Formula & Symmetry & System & Functional & Nearest-neighbour distance d$_{NN}$ of Ag (neighbour: O), charge +1 [angstrom] & Magnitude of the Ag displacement from its lattice site for defect charge +1 [angstrom] & Nearest-neighbour distance d$_{NN}$ of Ag (neighbour: O), charge -1 [angstrom] & Magnitude of the Ag displacement from its lattice site for defect charge -1 [angstrom] & Nearest-neighbour distance d$_{NN}$ of Ag (neighbour: O), charge -2 [angstrom] & Magnitude of the Ag displacement from its lattice site for defect charge -2 [angstrom] \\
\hline
ordered Hf$_{0.5}$Zr$_{0.5}$O$_{2}$ & P-1 & Ag-on-Zr substitution, ordered alloy & DD-RSH-CAM & 1.94 & 0.64 & 1.93 & 0.75 & 2.06 & 0.50 \\